{"compound": "methylated amorphous SiO2 (a model of SiOCH), with 2.8 Si-CH3 and 1.4 OH per nm²", "system": "MoOF4 adsorbed, 1.45 nm² cell", "method": "HSE06-D3(BJ)//r²SCAN+rVV10", "remark": "not checked against measurements; one patch of a glass that a learned potential made; the slab may have a lower form", "adsorption energy of the intact molecule, negative when bound [eV]": -0.87}
{"compound": "gas-phase reaction GeMe3(OSiH3) → GeMe3 + OSiH3", "method": "ωB97M(2)//PBE0-D3(BJ)", "remark": "not checked against measurements", "bond dissociation enthalpy at 298 K [kJ/mol]": 475.8}
{"compound": "InGaZnO4 with an amorphous structure", "system": "Zn atom (bonded to 4 O at 1.89 to 1.99 Å), defect-free, quenched sample 4", "method": "r²SCAN with semicore states", "remark": "such values missed their lab check; a learned potential made the glass", "⁶⁷Zn C_Q [MHz]": 22.3}
{"compound": "P42/nmc ZrO2 containing 4.69% uncompensated V_O per O site", "system": "stress-free, Zr32O61 cell", "method": "HSE06 on r²SCAN+rVV10 geometries", "remark": "not checked against measurements", "calculated band gap (counting any defect levels) [eV]": 1.74}
{"compound": "amorphous Si3N4 with 4.3 NH2 and 4.3 NH per nm², carrying the product of N-H* + Mo(NMe2)4 → N-Mo(NMe2)3* + HNMe2", "system": "reaction Mo(NMe2)3* + H2 → MoH(NMe2)2* + HNMe2, 1.16 nm² cell, gas at 10 Pa", "method": "transition-state theory on rev-vdW-DF2//r²SCAN+rVV10", "remark": "not checked against measurements; a structure isn't fully relaxed; its edge-sharing tetrahedra may be unusually reactive; one patch of a glass that a learned potential made; the reference surface relaxed to a lower form; the slab has a lower form", "base-10 logarithm of the reverse rate coefficient in s⁻¹ at 250 °C": 10.2}
{"compound": "BiReO4", "space_group": "Cmcm", "system": "r2SCAN structure, axes a < c < b", "method": "PBEsol", "vF (Fermi-surface average) [×10⁵ m/s]": 6.46}
{"compound": "initially clean Al(111) after adsorption of 4.8 F atoms per nm²", "system": "removal of one surface atom as AlF3(g), 0.83 nm² cell", "method": "rev-vdW-DF2//r²SCAN+rVV10", "remark": "not checked against measurements; a rebuilt layer, which a real surface needn't reach; an upper bound", "energy cost of removal at the easiest site found, with any ligands abstracted from the surface [eV]": 1.72}
{"compound": "sphalerite-type ZnO with Mg occupying 50% of the cation sublattice", "system": "stress-free, one quasi-random Zn24Mg24O48 cell", "method": "HSE06 on r²SCAN+rVV10 geometries", "remark": "not checked against measurements", "energy referenced to the wurtzite polymorph [meV per formula unit]": 40.6}
{"compound": "a-Al2O3 (7.2 OH/nm²)", "system": "reaction [C2H5O]* + Mo(NtBu)2(NMe2)2 → NMe2* + [C2H5O]Mo(NtBu)2(NMe2) (Mo(NtBu)2(NMe2)2 = bis(tert-butylimido)bis(dimethylamido)molybdenum) at a full inhibitor layer of ethanol (bound by EtOH + OH* → C2H5O* + H2O; 5.4 per nm²), 1.11 nm² cell, gas at 10 Pa", "method": "transition-state theory on r²SCAN+rVV10", "remark": "not checked against measurements; crowded by its periodic images; from a constrained structure, not a true saddle; in the adsorbed product the ligand only bridges to the surface; one patch of a glass that a learned potential made; the constraint may raise the top; the products lie above the transition state; the slab has a lower form; with estimated vibrations", "log10 of the net turnover frequency in s⁻¹ at 150 °C, neglecting competing reactions": -18.6, "log10 of the net turnover frequency in s⁻¹ at 250 °C, neglecting competing reactions": -16.2, "log10 of the net turnover frequency in s⁻¹ at 350 °C, neglecting competing reactions": -14.5}
{"compound": "wurtzite AlN doped with 4.17% La on the cation sites", "system": "stress-free, one quasi-random Al46La2N48 cell, single domain", "method": "PBEsol", "remark": "the same calculation in r2SCAN+rVV10 missed its lab check", "piezoelectric coefficient d33 [pm/V]": 6.8, "piezoelectric coefficient d31 [pm/V]": -2.8, "piezoelectric coefficient d15 [pm/V]": -4.5, "piezoelectric strain coefficient d33,f of a laterally clamped film, along c [pm/V]": 4.95}
{"compound": "Cu adatom on W(100)", "method": "transition-state theory on RPBE with r²SCAN+rVV10's prefactor", "remark": "the same calculation in r2SCAN+rVV10 missed its lab check on barriers", "single-path hopping rate in the most favourable direction at 25 °C [s⁻¹]": 10000, "single-path hopping rate in the most favourable direction at 100 °C [s⁻¹]": 520000, "single-path hopping rate in the most favourable direction at 250 °C [s⁻¹]": 4.8e+07, "single-path hopping rate in the most favourable direction at 400 °C [s⁻¹]": 5.8e+08}
{"compound": "ordered Hf0.5Zr0.5O2", "space_group": "Pc", "system": "lanthanum–hydrogen defect pair (La_Hf–H_i), an ordered alloy, in its lowest form at each charge", "method": "DD-r²SCAN", "remark": "not checked against measurements", "algebraically smallest eigenvalue of Pij, the elastic dipole tensor, in the 0 charge state (positive if the crystal expands) [eV]": 18.4, "middle principal value of the elastic dipole tensor Pij at q = 0 (positive = expands the crystal) [eV]": 22.2, "P1 in the 0 charge state (elastic dipole principal values ordered P1 ≥ P2 ≥ P3, positive for dilatation of the crystal) [eV]": 23.9}